optPBE-vdW run on CaCo2BP in I4mm, tetragonal finished: DOS near EF (about ±0.4 eV) = 0.444 states/eV per atom
r2SCAN meta-GGA run on BaPtGa3 in I4mm, neutral Ga-on-Pt antisite, 25-atom cell finished: DOS near EF (about ±0.4 eV) = 0.437 states/eV per atom